tetragonal copper indium gallium telluride (CuInGa4Te8) (space group P-42m, No. 111) was studied in r²SCAN+rVV10, where its rms vibrational amplitude of copper in the c direction at 298 K equals 0.132 Å, its u_rms,⊥c(Cu, 298 K) equals 0.138 Å, its rms vibrational amplitude of indium in the c direction at 298 K equals 0.114 Å, its u_rms,⊥c(In, 298 K) equals 0.123 Å, its rms vibrational amplitude of gallium in the c direction at 298 K equals 0.119 Å and its u_rms,⊥c(Ga, 298 K) equals 0.114 Å.
monoclinic NaGeO(AsO4) (space group C2/c, No. 15) was studied in r2SCAN, where its rms displacement of As along the a axis at 298 K equals 0.061 Å, its rms vibrational amplitude of As in the b direction at 298 K equals 0.058 Å, its rms vibrational amplitude of arsenic in the c direction at 298 K equals 0.061 Å, its rms displacement of O along the a axis at 298 K equals 0.081 Å, its rms vibrational amplitude of O in the b direction at 298 K equals 0.081 Å and its rms vibrational amplitude of oxygen in the c direction at 298 K equals 0.082 Å.
Within r2SCAN, trigonal MgGeTeO6 (space group P-31c, No. 163) is found to have an rms vibrational amplitude of magnesium in the c direction at 298 K of 0.077 Å, a u_rms,⊥c(Mg, 298 K) of 0.080 Å, an rms vibrational amplitude of germanium in the c direction at 298 K of 0.069 Å, a u_rms,⊥c(Ge, 298 K) of 0.054 Å, an rms vibrational amplitude of tellurium in the c direction at 298 K of 0.062 Å and a u_rms,⊥c(Te, 298 K) of 0.050 Å.
hexagonal gold tantalum sulfide (AuTaS2) (space group P-6m2, No. 187) was studied in r2SCAN, where its rms vibrational amplitude of gold in the c direction at 298 K equals 0.064 Å, its u_rms,⊥c(Au, 298 K) equals 0.136 Å, its rms vibrational amplitude of tantalum in the c direction at 298 K equals 0.055 Å, its u_rms,⊥c(Ta, 298 K) equals 0.060 Å, its rms vibrational amplitude of sulfur in the c direction at 298 K equals 0.061 Å and its u_rms,⊥c(S, 298 K) equals 0.071 Å.